r²SCAN+rVV10 predicts that HfCl4 adsorbed on bare Re(0001) (coverage 0.95 per nm², intact) has a shortest bond from adsorbate Hf to surface Re of 2.69 Å, a shortest bond from adsorbate Cl to surface Re of 2.62 Å and a largest change in Hf-Cl bond length on adsorption of 0.211 Å.